Computed values

We ran r²SCAN on a Si substitutional on Al in cubic AlIn3P4 (#215) (1 in every 4 substituted) and found that its a is 5.792 Å, its avg. dopant–NN distance (4 neighbors) is 2.312 Å and its ΔV_atom/V_atom is -0.076 %.